[DFT-HSE06] KCaScF6 (P-6): elastic Debye temperature = 463.3 K
[GFN1-xTB (tight binding)] 3R-niobium(IV) selenide, uniaxial strain ε = -0.5% along [11-20] (remark: doubtful: it relaxed to a cell whose proportions differ from the given one's by over 8%): lowest optical phonon at the zone centre (negative if imaginary) = 94.70 cm⁻¹
[DFT-r2SCAN] Ga5N4P (Imm2): highest zone-centre vibration of the computed cell = 669.1 cm⁻¹
[DFT-r2SCAN] LaInSe3 (P2_1/m), in the YInSe3 lattice (remark: without LO-TO splitting): top optical phonon = 269 cm⁻¹
[DFT-r2SCAN] CaFeOTe (P2_1/m): hole mass (harmonic mean over directions) = 1.926 m_e, highest zone-centre vibration of the computed cell = 534.2 cm⁻¹
[DFT-HSE06] indium monoantimonide, at 3 GPa: calculated band gap = 0.69 eV [experiment: InSb (cubic, F-43m) at ambient pressure: band gap 0.18 eV (300 K)]
[RPA@r2SCAN] Pt2AgAu5 (I4/mmm): energy of formation = 0.03 eV per atom
[PBEsol+D3] GaBP2 (P-4m2): mean electron mass = 0.25 electron masses
[HSE06+BSE] strontium titanium trioxide (R3c): binding energy of the lowest direct exciton = 0.487 eV, refractive index at 589 nm with excitons = 2.473 [experiment: SrTiO3 (Pm-3m): refractive index 2.409 (single crystal, at 589 nm, Verneuil boule)]
[DFT-HSE06] Rb4TeSeS4 (Cm), in the Cs4TeSeS4 lattice: mean distance to the nearest neighbour = 2.799 Å, mean distance from the Rb site to its first shell of neighbours = 3.894 Å
[PET-OMat-S (machine-learned potential)] B3P2N (P3m1): bulk modulus = 188 GPa
[AM05] W3Ag (Pm-3m): density of states within about 0.2 eV of the Fermi level = 0.545 states/eV per atom, mean Fermi velocity = 6.424 10⁵ m/s
[rSCAN] Zr2Al (I4/mcm): density of states within about 0.2 eV of the Fermi level = 1.056 states/eV per atom
[LDA (VWN)] Ba2SnPbO6 (Fm-3m) (remark: doubtful: it includes the strain energy of another functional's geometry): energy of mixing from BaSnO3 and BaPbO3 in the Pm-3m structure = 2.447 meV/atom
[DFT-r2SCAN] In4NP3 (R3m), (0001)-plane biaxial strain: +2%: volume = 23.7 Å³ per atom
[BEEF-vdW] Ta2Nb3VC3 (P3m1): volume = 13.6 Å³ per atom
[vdW-DF-cx] Ca2Rh3Co (R-3m): density of states within about 0.2 eV of the Fermi level = 1.112 states/eV per atom, spin polarisation near the Fermi level = -34.70 %, largest spin moment on one atom = 1.328 μB
[PBEsol+D3] RbSrCO3F (P-6m2) (remark: doubtful: it includes the strain energy of another functional's geometry): energy of formation = -2.53 eV per atom
[SevenNet-l3i5 (machine-learned potential)] PtAsS (Pmn21) (remark: without LO-TO splitting): top optical phonon = 269 cm⁻¹
[DFT-PBEsol] ScZrSi4 (F-43m): density of states within about 0.2 eV of the Fermi level = 0.690 states/eV per atom, shear modulus (Hill average) = 4.61 GPa, Young's modulus (Hill average) = 13.66 GPa, elastic constant C11 = 130.1 GPa, elastic constant C12 = 121.8 GPa, elastic constant C44 = 4.93 GPa
[optB88-vdW] HgZnS2 (Pna21): hole mass (harmonic mean over directions) = 0.229 m_e
[WC] Ba2NiSi3 (Pmm2): density of states within about 0.2 eV of the Fermi level = 0.620 states/eV per atom
[DFT-HSE06] B19 MoIr (Pmma): energy of formation = -0.35 eV per atom
[BLYP] Ni10SnSi (C2/m) (remark: doubtful: it includes the strain energy of another functional's geometry): energy of mixing from Ni5Sn and Ni5Si in the Cmmm structure = 22.88 meV/atom